We ran r2SCAN on YMgIrPd in F-43m and found that its mean Bader charge on yttrium atoms is 1.68 e, its mean Bader charge on magnesium atoms is 1.58 e, its mean Bader charge on iridium atoms is -2.07 e and its mean Bader charge on palladium atoms is -1.18 e.
When GaNOZn in P3m1, No. 156 is calculated with r2SCAN, the mean Bader charge on zinc atoms is 1.20 e, the mean Bader charge on gallium atoms is 1.72 e, the mean Bader charge on oxygen atoms is -1.31 e and the mean Bader charge on nitrogen atoms is -1.61 e.
We ran r2SCAN on InPtSc$_{2}$ in P4/mmm, No. 123 and found that its mean Bader charge on scandium atoms is 1.54 e, its mean Bader charge on platinum atoms is -1.95 e and its mean Bader charge on indium atoms is -1.14 e.
We ran r2SCAN+rVV10 on BaPb3I8 in R-3m and found that its mean Bader charge on barium atoms is 1.46 e, its mean Bader charge on lead atoms is 1.01 e and its mean Bader charge on iodine atoms is -0.56 e.
When C32H20Br4N6NiS4 in P-1 is calculated with r2SCAN+rVV10, the mean Bader charge on nickel atoms is 0.52 e, the mean Bader charge on carbon atoms is 0.18 e, the mean Bader charge on nitrogen atoms is -1.31 e, the mean Bader charge on hydrogen atoms is 0.11 e, the mean Bader charge on sulfur atoms is -0.14 e and the mean Bader charge on bromine atoms is -0.07 e.
We ran r2SCAN on Ag$_{3}$La$_{2}$Ni in Pmm2, No. 25 and found that its mean Bader charge on lanthanum atoms is 1.46 e, its mean Bader charge on nickel atoms is -0.74 e and its mean Bader charge on silver atoms is -0.73 e.
We ran r2SCAN on RaLa2PdO5 in P4/mbm and found that its mean Bader charge on radium atoms is 1.58 e, its mean Bader charge on lanthanum atoms is 2.08 e, its mean Bader charge on palladium atoms is 0.72 e and its mean Bader charge on oxygen atoms is -1.29 e.
When Cs$_{2}$NpPuSe$_{4}$ in P2/m, No. 10 is calculated with r2SCAN+rVV10, the mean Bader charge on cesium atoms is 0.77 e, the mean Bader charge on neptunium atoms is 1.81 e, the mean Bader charge on plutonium atoms is 1.73 e and the mean Bader charge on selenium atoms is -1.27 e.
We ran r2SCAN+rVV10 on Br$_{2}$Cs$_{2}$HgI$_{2}$ in P2$_{1}$/m, No. 11 and found that its mean Bader charge on cesium atoms is 0.84 e, its mean Bader charge on mercury atoms is 0.50 e, its mean Bader charge on iodine atoms is -0.47 e and its mean Bader charge on bromine atoms is -0.62 e.
When AuGaMg$_{4}$ in P4/mmm, No. 123 is calculated with r2SCAN, the mean Bader charge on magnesium atoms is 1.46 e, the mean Bader charge on gold atoms is -3.01 e and the mean Bader charge on gallium atoms is -2.84 e.
When NiPdSe in Pnma, No. 62 is calculated with r2SCAN, the mean Bader charge on nickel atoms is 0.29 e, the mean Bader charge on palladium atoms is 0.00 e and the mean Bader charge on selenium atoms is -0.30 e.
We ran r2SCAN on Ag$_{7}$Al$_{3}$Ca$_{2}$ in P2/m, No. 10 and found that its mean Bader charge on calcium atoms is 1.44 e, its mean Bader charge on silver atoms is -0.75 e and its mean Bader charge on aluminum atoms is 0.79 e.
When BiF$_{6}$K$_{3}$ in P2$_{1}$/c, No. 14 is calculated with r2SCAN, the mean Bader charge on potassium atoms is 0.90 e, the mean Bader charge on bismuth atoms is 2.21 e and the mean Bader charge on fluorine atoms is -0.82 e.
When CaO$_{7}$Si$_{2}$Th in C2, No. 5 is calculated with r2SCAN, the mean Bader charge on calcium atoms is 1.64 e, the mean Bader charge on thorium atoms is 2.85 e, the mean Bader charge on silicon atoms is 3.33 e and the mean Bader charge on oxygen atoms is -1.59 e.
When PtSe in P4$_{2}$/m, No. 84 is calculated with r2SCAN, the mean Bader charge on platinum atoms is 0.06 e and the mean Bader charge on selenium atoms is -0.06 e.
We ran r2SCAN+rVV10 on AsBi$_{2}$La$_{4}$N$_{2}$ in C2/m, No. 12 and found that its mean Bader charge on lanthanum atoms is 1.70 e, its mean Bader charge on bismuth atoms is -0.91 e, its mean Bader charge on arsenic atoms is -1.66 e and its mean Bader charge on nitrogen atoms is -1.66 e.